Calculated properties

1. a-HfO₂ slab with 6.7 surface OH per nm², reaction O-H* + Ru(tmm)(CO)3 → O-Ru(CO)3(tmm·H)* (Ru(tmm)(CO)3 = tricarbonyl(trimethylenemethane)ruthenium), 1.19 nm² cell: rev-vdW-DF2//r2SCAN+rVV10 (remark: r2SCAN+rVV10 missed its lab check on barriers; one patch of a glass that a learned potential made) activation energy from the adsorbed state 1.22 eV, ETS − E(separated reactants) 0.53 eV
2. Ti₅Si₃(0001) slab with one F atom substituted at the Ti site 1.1 Å below its Si/Ti-terminated surface, F relaxes off the site: RPBE on rescaled rev-vdW-DF2 geometries (remark: the same calculation in rev-vdW-DF2 missed its lab check on pure metals; a whole plane shifted sideways, so it may depend on the slab's size; metastable, as the impurity lies over 1 eV lower away from the site) E_sub (F from HF(g) − ½H₂(g), Ti to Ti(s)) 1.70 eV, seg. energy (ref. like site at depth 3.8 Å, negative favors this site) -2.12 eV
3. quartz-type GeO₂, missing oxygen atom (VO), charge +1, spin 1/2, about C1 symmetry, nucleus: Ge with 3 O at 1.76 to 1.77 Å, with the most spin: HSE06 hybrid DFT (remark: this charge is never the stable one) e²qQ/h of ⁷³Ge -8.54 MHz, ηQ 0.61, Voronoi spin population of the atom 0.616 electrons, atomic s spin population ρs (PAW sphere) 0.180 electrons, PAW-sphere p spin population of the atom 0.189 electrons, atomic d spin population ρd (PAW sphere) 0.009 electrons
4. non-crystalline InGaZnO₄ formed by cooling at 3 kelvin per picosecond, In atom (bonded to 5 O; to 6 O without the defect; 2.75 Å from the defect) at interstitial H (charge -1; as a hydroxyl; nearest metals Ga at 2.4 Å, Ga at 2.4 Å, In at 2.6 Å, In at 2.7 Å and In at 2.9 Å): HSE06 on r2SCAN geometries (remark: such values missed their lab check, which had only other elements; a learned potential made the glass; metals trap two of the electrons, and in HSE06 such forms are almost never as stable as charge +1) QCC C_Q for In-115 400 MHz
5. gas-phase ion-pair formation e⁻ + AsMe2Ph → AsMe2⁺ + Ph⁻ + e⁻: B2GP-PLYP-D3(BJ)//ωB97X-D3(BJ) (remark: not checked against measurements) thermochemical threshold at 0 K 10.04 eV
6. NiAl in Pm-3m, free-standing 0.72 nm thick (100) film, 5 atomic layers, both faces Al-terminated, with 6.1 H atoms/nm² adsorbed in an ordered layer on the top face: r2SCAN meta-GGA (remark: this method missed its lab check on elements' work functions) work function Φ averaged over both faces 4.40 eV
7. a free-standing (112) film of 8 cation layers cut from tetragonal (P42/nmc) ZrO2, indexed on a 3.6 × 3.6 × 5.2 Å cell, with 1 × (O replaced by 2 Cl) on each face per 37 Å² cell: r2SCAN+rVV10 (remark: not checked against measurements; it may have no barrier to the lower form; only metastable) layer-resolved ECoN averaged over both slab faces, cation layer 1 from the surface 5.8, layer-resolved ECoN averaged over both slab faces, cation layer 2 from the surface 6.2, layer-resolved ECoN averaged over both slab faces, cation layer 3 from the surface 6.7, layer-resolved ECoN averaged over both slab faces, cation layer 4 from the surface 6.5
8. gaseous ZnMe⁻, singlet, anion of: methylzinc: ωB97X-D3(BJ) interatomic distance d(Zn-C) 2.130 Å
9. dimerized Si(100)-(2×1) slab bearing one OH per dimer along one side of the row and one H per dimer along the other, reaction BuSH → SBu* + H* (by S-H scission, opening one of the surface's Si-Si bonds; BuSH = butanethiol), 1.18 nm² cell: optB88-vdW//r2SCAN+rVV10 (remark: not checked against measurements) reaction energy with the products still adsorbed and the surface annealed, referenced to the separated reactants -0.54 eV
10. WCl6 adsorbed on bare Cu(111), coverage 1.14 per nm², intact: r2SCAN+rVV10 total Bader charge summed over the adsorbate atoms, net of nuclear charge -0.94 e, ΔWF on adsorption 0.90 eV, adsorbate spin magnetic moment from Hirshfeld partitioning (absolute value) 1.43 Bohr magnetons
11. gaseous SiO(OH)⁻, singlet, anion of: hydroxooxosilicon: ωB97X-D3(BJ) zero-point vibrational energy (ZPVE) 0.453 eV
12. a-GeS₂, reaction Ge-S + H2O → Ge-OH + H-S of one molecule with one Ge-S bond, at one 2.22 Å bond picked as typical, with the attacked Ge bonded to 4 S, and the leaving S to 2 Ge at an angle of 100° to the bond: transition-state theory on r2SCAN+rVV10 (remark: not checked against measurements; a learned potential made the glass; rough, as the saddle's unstable mode wasn't resolved; a higher saddle may lie on the way; no tunnelling or back reaction) log10 prefactor (s⁻¹, incl. ZPE term, 900 °C) 12.0
13. decomposition of surface-bound BH₃ to surface-bound BH₂ and H on Rh(111) with 7.0 coadsorbed Cl atoms per nm², 1.01 nm² cell: rev-vdW-DF2 (remark: this method missed its lab check on clean surfaces' barriers) Ea from the adsorbed reactant 0.04 eV, transition-state energy relative to the separately adsorbed products 0.36 eV, transition-state energy relative to that on the clean surface, both referenced to the gas phase 1.17 eV
14. a-In–Ga–Zn–O with cation ratio In:Ga:Zn = 5:1:6, O atom (bonded to 1 In and 3 Zn at 1.96 to 2.22 Å), defect-free, quenched sample 3: r2SCAN with semicore states (remark: such values missed their lab check; a learned potential made the glass) electric quadrupole coupling constant C_Q of the O-17 nucleus -1.28 MHz
15. gas-phase dissociative ionization e⁻ + InMe2(SiCl3) → InMe(SiCl3) + CH3⁺ + 2 e⁻: PBE0-D3(BJ)//ωB97X-D3(BJ) (remark: not checked against measurements) thermochemical threshold at 0 K 12.56 eV
16. surface step CCN* ⟶ CN* + C* on the silicon-terminated (112) facet of tetragonal MoSi₂: harmonic transition-state theory on RPBE//rev-vdW-DF2 (remark: the surface itself rearranges) lg(k_rev/s⁻¹) at 300 °C, site-normalised, unit coverages 3.3
17. gas-phase reaction RhO2 → RhO + O: a collision-limit estimate on ωB97M-V//PBE0-D3(BJ) with Lindemann falloff (remark: not checked against measurements) log k upper limit (base 10, k in s⁻¹) at 300 °C and 100 Pa N₂ -23.4
18. H at the position of one O atom in amorphous Al₂O₃ between Mo(110) electrodes, 0.9 Å from the electrode's outer plane at interface 1, at a site bonded to 1 Al + 3 Mo, 8.9×10¹³ per cm²: LAK (remark: one site in one model; the defect moves or rebonds away from this site; includes a wider rearrangement of the stack; not checked against measurements) formation energy at the Fermi energy of the electrode, using H₂ and O₂ molecules as chemical potential references 3.86 eV
19. a-InGaO (In:Ga = 1:2), Ga atom (bonded to 4 O; 2.88 Å from the defect) at an O vacancy holding one H (charge -1; as H on metal; the missing O was bonded to 1 In and 3 Ga; nearest metals In at 2.0 Å, Ga at 2.1 Å, Ga at 2.2 Å, Ga at 2.4 Å and Ga at 3.2 Å): r2SCAN meta-GGA (remark: such values missed their lab check; a learned potential made the glass; metals trap two of the electrons, and in HSE06 such forms are almost never as stable as charge +1) nuclear quadrupole coupling constant C_Q of ⁷¹Ga 15.0 MHz, asymmetry parameter η of the electric field gradient tensor 0.69
20. alpha-quartz SiO₂ in No. 154, substitutional iridium on the silicon site (IrSi), charge -3, spin 1, about C1 symmetry, nucleus: O with 2 Si at 1.61 Å, 3.37 Å from the atom with the most spin: r2SCAN on HSE06 geometries (remark: the ground state is unsure; in a test radical the isotropic part was over 25% off the all-electron value) ¹⁷O isotropic hyperfine coupling constant -5.75 MHz, anisotropic ¹⁷O hyperfine coupling constant b (A∥ = a + 2b) -0.87 MHz
21. the (31-41) twin boundary in WC-type WC: r2SCAN meta-GGA (remark: not checked against measurements) work of separation of the interface 4.74 J/m^2
22. gas-phase dissociative electron attachment e⁻ + SnH3(NHMe) → SnH3⁻ + NHMe: ωB97M-V//ωB97X-D3(BJ) (remark: not checked against measurements) thermochemical threshold at 0 K 0.93 eV
23. β-Ga₂O₃:I (C2/m) with [I] = 1.6×10²¹ cm⁻³ (2.78% of the O sites), periodic array of neutral dopants, site beside 3 Ga (1 of them tetrahedral), at the undoped r2SCAN lattice, no spin-orbit coupling: r2SCAN meta-GGA (remark: not checked against measurements; forms that distort the whole host were lower) electron Fermi energy (EF − Ec) from the unperturbed host band structure at the same carrier concentration 1.358 eV, DOS(EF) of the pristine host under equivalent rigid-band electron doping 2.3e+21 per eV per cm³
24. (0001)-oriented β-Si₃N₄ with 6.0 NH₂ and 6.0 NH surface species per nm², band of the N-C stretch of CH2 bonded to C and N (mixed with the N-C stretch of CH3 bonded to N; rock of CH3 bonded to C; 2 modes per cell) at the reacting site after the step N-H* + Hf(NEtMe)4 → N-Hf(NEtMe)3* + HNEtMe, 1.5 nm² cell: DFT (PBEsol) (remark: such values missed their lab check in r2SCAN+rVV10; the product may have lower forms) intensity-weighted band centre (harmonic) 1150 cm⁻¹